First-principles data

crystal, symmetry, functional, remark, formation energy [eV per atom]
VCr3, Cmcm, LDA, doubtful: it includes the strain energy of another functional's geometry, -0.04
NiRu3Co4Si3Ge, Pm, PET-OMat-S (machine-learned potential), -, -0.33